lone bismuth atom on a free-standing one-layer 1H-WSe$_{2}$ membrane with one missing Se atom in the top face by r2SCAN+rVV10 (remark: not checked against measurements) -> barrier to pass through the sheet from where it lands (from above) 7.69 eV, barrier to pass through the sheet from where it lands (from below) 5.12 eV
lone tantalum atom on a free-standing one-layer 1H-NbS$_{2}$ membrane with one missing S atom in the top face by r2SCAN+rVV10 on rev-vdW-DF2 geometries (remark: not checked against measurements; from below, a trap on the path costs more to leave; noisy, as this method makes the sheet falsely magnetic) -> barrier to pass through the sheet from where it lands (from above) 1.45 eV, barrier to pass through the sheet from where it lands (from below) 1.67 eV
single In adatom on suspended graphene containing a triple vacancy by HSE06+rVV10 on r2SCAN+rVV10 geometries (remark: not checked against measurements; a trap on the path costs more to leave; leaving the opening costs more) -> barrier to pass through the sheet from where it lands 0.63 eV
single Zn atom on unsupported 1H-phase WS$_{2}$ monolayer with one substitutional O at an upper-face S site by RPBE on r2SCAN+rVV10 geometries (remark: not checked against measurements) -> barrier to pass through the sheet from where it lands (from above) 6.98 eV, barrier to pass through the sheet from where it lands (from below) 7.09 eV
lone Ga atom on a substrate-free pristine 1T-HfSe$_{2}$ single layer by r2SCAN+rVV10 (remark: not checked against measurements; may not be converged) -> barrier to pass through the sheet from where it lands 3.56 eV
single Fe atom on freestanding pristine monolayer 1H-MoSe$_{2}$ by r2SCAN+rVV10 (remark: not checked against measurements) -> barrier to pass through the sheet from where it lands 0.90 eV
one Y atom on free-standing 1L 1H-MoS$_{2}$ with a 21.8°-misoriented 5-7 tilt boundary with Mo-Mo bonds by HSE06+rVV10 on r2SCAN+rVV10 geometries (remark: not checked against measurements) -> barrier to pass through the sheet from where it lands 3.97 eV
Rh adatom on freestanding perfect graphene, biaxially stretched by 4% by RPBE on r2SCAN+rVV10 geometries (remark: not checked against measurements) -> barrier to pass through the sheet from where it lands 7.23 eV